Simulation summary

Calculations on RaFeTeO6 [P312, no. 149] with r²SCAN+U yield a number of 3d electrons per iron atom in filled states of 5.6, an occupied Fe 3d band center relative to the valence band maximum of -5.81 eV, a number of 5s electrons per tellurium atom in filled states of 0.7, an occupied Te 5s band center relative to the valence band maximum of -9.62 eV, a number of 5p electrons per tellurium atom in filled states of 1.2 and an occupied Te 5p band center relative to the valence band maximum of -5.47 eV.
With DFT-r2SCAN, we obtain for MgCoNiSn [F-43m, no. 216] a number of 3d electrons per cobalt atom in filled states of 8.0, a barycentre of the filled part of the Co 3d band referenced to the Fermi energy of -2.02 eV, a number of 3d electrons per nickel atom in filled states of 9.0, a barycentre of the filled part of the Ni 3d band referenced to the Fermi energy of -1.94 eV, a number of 5s electrons per tin atom in filled states of 1.5 and a barycentre of the filled part of the Sn 5s band referenced to the Fermi energy of -8.58 eV.
With DFT-r2SCAN, we obtain for La2PdZn3Ga4 [P-4m2, no. 115] a number of 3d electrons per zinc atom in filled states of 9.9, a barycentre of the filled part of the Zn 3d band referenced to the Fermi energy of -7.51 eV, a number of 4s electrons per gallium atom in filled states of 1.3, a barycentre of the filled part of the Ga 4s band referenced to the Fermi energy of -6.38 eV, a number of 4p electrons per gallium atom in filled states of 2.6 and a barycentre of the filled part of the Ga 4p band referenced to the Fermi energy of -2.58 eV.
Calculations on La3AuZn2 [P4/mmm, no. 123] with DFT-r2SCAN yield a number of 3d electrons per zinc atom in filled states of 9.9 and a barycentre of the filled part of the Zn 3d band referenced to the Fermi energy of -7.16 eV.
With DFT-r2SCAN, we obtain for Fe5PdPt6 [Cmmm, no. 65] a number of 3d electrons per iron atom in filled states of 6.5, a barycentre of the filled part of the Fe 3d band referenced to the Fermi energy of -3.60 eV, a number of 4d electrons per palladium atom in filled states of 9.3, a barycentre of the filled part of the Pd 4d band referenced to the Fermi energy of -3.31 eV, a number of 5d electrons per platinum atom in filled states of 9.0 and a barycentre of the filled part of the Pt 5d band referenced to the Fermi energy of -3.73 eV.
With r²SCAN+rVV10, we obtain for Ag3Cl4F [Cc, no. 9] a number of 4d electrons per silver atom in filled states of 9.6, an occupied Ag 4d band center relative to the valence band maximum of -2.82 eV, a number of 3p electrons per chlorine atom in filled states of 5.5, an occupied Cl 3p band center relative to the valence band maximum of -2.88 eV, a number of 2p electrons per fluorine atom in filled states of 5.7 and an occupied F 2p band center relative to the valence band maximum of -3.78 eV.
Calculations on Ba4Rh2CuZn [P-6m2] with r²SCAN+rVV10 yield a number of 5p electrons per barium atom in filled states of 6.0, a barycentre of the filled part of the Ba 5p band referenced to the Fermi energy of -14.10 eV, a number of 4d electrons per rhodium atom in filled states of 9.0, a barycentre of the filled part of the Rh 4d band referenced to the Fermi energy of -1.91 eV, a number of 3d electrons per copper atom in filled states of 9.8 and a barycentre of the filled part of the Cu 3d band referenced to the Fermi energy of -2.89 eV.
Calculations on Y8NiSe4S3 [R-3m] with DFT-r2SCAN yield a number of 4d electrons per yttrium atom in filled states of 2.1, a number of 3d electrons per nickel atom in filled states of 8.8, a barycentre of the filled part of the Ni 3d band referenced to the Fermi energy of -2.24 eV, a number of 4p electrons per selenium atom in filled states of 4.7, a barycentre of the filled part of the Se 4p band referenced to the Fermi energy of -4.76 eV and a number of 3p electrons per sulfur atom in filled states of 4.7.
With r²SCAN+rVV10, we obtain for MnAuTe2 [R-3m, no. 166] a number of 5p electrons per tellurium atom in filled states of 4.6 and a barycentre of the filled part of the Te 5p band referenced to the Fermi energy of -3.07 eV.
Calculations on LaCe3Ti4O12 [Pm] with r²SCAN+U yield a number of 5d electrons per lanthanum atom in filled states of 1.2, an occupied La 5d band center relative to the valence band maximum of -5.59 eV, a number of 4f electrons per lanthanum atom in filled states of 0.2, an occupied La 4f band center relative to the valence band maximum of -4.44 eV, a number of 5d electrons per cerium atom in filled states of 1.2 and an occupied Ce 5d band center relative to the valence band maximum of -5.59 eV.
Calculations on CaLa2Ru6P6 [Immm, no. 71] with DFT-r2SCAN yield a number of 3p electrons per phosphorus atom in filled states of 3.4 and a barycentre of the filled part of the P 3p band referenced to the Fermi energy of -4.84 eV.
With r²SCAN+rVV10, we obtain for RbTl2SnBr5 [Cmcm, no. 63] a number of 4p electrons per rubidium atom in filled states of 6.0, an occupied Rb 4p band center relative to the valence band maximum of -10.65 eV, a number of 6s electrons per thallium atom in filled states of 1.9, an occupied Tl 6s band center relative to the valence band maximum of -4.69 eV, a number of 6p electrons per thallium atom in filled states of 0.8 and a number of 5s electrons per tin atom in filled states of 1.9.
With DFT-r2SCAN, we obtain for Sr2Ni2Zn [C2/c, no. 15] a number of 3d electrons per nickel atom in filled states of 9.1, a barycentre of the filled part of the Ni 3d band referenced to the Fermi energy of -1.38 eV, a number of 3d electrons per zinc atom in filled states of 10 and a barycentre of the filled part of the Zn 3d band referenced to the Fermi energy of -7.21 eV.
With DFT-r2SCAN, we obtain for Fe4CoRh3 [P4/mmm, no. 123] a number of 3d electrons per iron atom in filled states of 6.5, a barycentre of the filled part of the Fe 3d band referenced to the Fermi energy of -3.92 eV, a number of 3d electrons per cobalt atom in filled states of 7.8, a barycentre of the filled part of the Co 3d band referenced to the Fermi energy of -3.06 eV, a number of 4d electrons per rhodium atom in filled states of 8.4 and a barycentre of the filled part of the Rh 4d band referenced to the Fermi energy of -3.36 eV.
With DFT-r2SCAN, we obtain for PdAgSn [P4/nmm, no. 129] a number of 4d electrons per palladium atom in filled states of 9.4, a barycentre of the filled part of the Pd 4d band referenced to the Fermi energy of -3.06 eV, a number of 4d electrons per silver atom in filled states of 9.8, a barycentre of the filled part of the Ag 4d band referenced to the Fermi energy of -5.05 eV, a number of 5s electrons per tin atom in filled states of 1.5 and a barycentre of the filled part of the Sn 5s band referenced to the Fermi energy of -7.40 eV.
With DFT-r2SCAN, we obtain for Au8In3Ge2 [C2/m, no. 12] a number of 5d electrons per gold atom in filled states of 9.6, a barycentre of the filled part of the Au 5d band referenced to the Fermi energy of -4.63 eV, a number of 5s electrons per indium atom in filled states of 1.4, a barycentre of the filled part of the In 5s band referenced to the Fermi energy of -5.35 eV, a number of 5p electrons per indium atom in filled states of 2.0 and a barycentre of the filled part of the In 5p band referenced to the Fermi energy of -3.90 eV.
With DFT-r2SCAN, we obtain for TiPtCu [I4mm] a number of 3d electrons per titanium atom in filled states of 2.9, a barycentre of the filled part of the Ti 3d band referenced to the Fermi energy of -2.62 eV, a number of 5d electrons per platinum atom in filled states of 9.0, a barycentre of the filled part of the Pt 5d band referenced to the Fermi energy of -4.01 eV, a number of 3d electrons per copper atom in filled states of 9.7 and a barycentre of the filled part of the Cu 3d band referenced to the Fermi energy of -3.31 eV.
Calculations on Ti2NbRh3 [P4/mmm, no. 123] with DFT-r2SCAN yield a number of 3d electrons per titanium atom in filled states of 2.8, a barycentre of the filled part of the Ti 3d band referenced to the Fermi energy of -2.93 eV, a number of 4d electrons per niobium atom in filled states of 4.1, a barycentre of the filled part of the Nb 4d band referenced to the Fermi energy of -2.41 eV, a number of 4d electrons per rhodium atom in filled states of 8.3 and a barycentre of the filled part of the Rh 4d band referenced to the Fermi energy of -3.53 eV.
Calculations on Cu2PtGa [P4/mmm] with DFT-r2SCAN yield a number of 4p electrons per gallium atom in filled states of 2.5 and a barycentre of the filled part of the Ga 4p band referenced to the Fermi energy of -4.77 eV.
Calculations on LaYGa2 [Amm2, no. 38] with DFT-r2SCAN yield a number of 5d electrons per lanthanum atom in filled states of 2.1, a barycentre of the filled part of the La 5d band referenced to the Fermi energy of -1.53 eV, a number of 4f electrons per lanthanum atom in filled states of 0.1, a barycentre of the filled part of the La 4f band referenced to the Fermi energy of -1.01 eV, a number of 4d electrons per yttrium atom in filled states of 1.8 and a barycentre of the filled part of the Y 4d band referenced to the Fermi energy of -1.51 eV.
Calculations on Ca2Mo2Si2C [C2/m, no. 12] with DFT-r2SCAN yield a number of 4d electrons per molybdenum atom in filled states of 5.3, a barycentre of the filled part of the Mo 4d band referenced to the Fermi energy of -2.44 eV, a number of 3p electrons per silicon atom in filled states of 3.3, a barycentre of the filled part of the Si 3p band referenced to the Fermi energy of -2.58 eV, a number of 2p electrons per carbon atom in filled states of 3.4 and a barycentre of the filled part of the C 2p band referenced to the Fermi energy of -2.89 eV.
Calculations on ordered Rb0.25Na0.5Li0.25I [Cmcm, no. 63] with r²SCAN+rVV10 yield a number of 4p electrons per rubidium atom in filled states of 6.0, an occupied Rb 4p band center relative to the valence band maximum of -9.80 eV, a number of 5p electrons per iodine atom in filled states of 5.7 and an occupied I 5p band center relative to the valence band maximum of -1.00 eV.
With DFT-r2SCAN, we obtain for PdGeBi [C2/m, no. 12] a number of 6s electrons per bismuth atom in filled states of 1.8, a barycentre of the filled part of the Bi 6s band referenced to the Fermi energy of -10.93 eV, a number of 6p electrons per bismuth atom in filled states of 3.0 and a barycentre of the filled part of the Bi 6p band referenced to the Fermi energy of -3.04 eV.
With r²SCAN+rVV10, we obtain for TlMgAsO4·6H2O [Pmn21] a number of 6s electrons per thallium atom in filled states of 2.0, an occupied Tl 6s band center relative to the valence band maximum of -2.40 eV, a number of 6p electrons per thallium atom in filled states of 0.5, an occupied Tl 6p band center relative to the valence band maximum of -1.88 eV, a number of 1s electrons per hydrogen atom in filled states of 0.4 and an occupied H 1s band center relative to the valence band maximum of -6.49 eV.